[r2SCAN meta-GGA] amorphous InGaZnO4 (cooled at 3 K/ps), O atom (bonded to 2 In and 1 Zn; 3.69 Å from the defect) at interstitial H (charge +1; as a hydroxyl; nearest metals Ga at 2.3 Å, Ga at 2.4 Å, In at 2.6 Å, Ga at 3.0 Å and Ga at 3.0 Å) (remark: not checked against measurements; a learned potential made the glass; without the cell's charged background, about 0.2 eV higher per unit of positive charge; with the core hole its sign may differ): O 1s binding energy shift in the initial-state approximation, relative to the O mean in the pristine film = -0.11 eV, change in the atom's initial-state O 1s binding energy on introducing the defect = 0.01 eV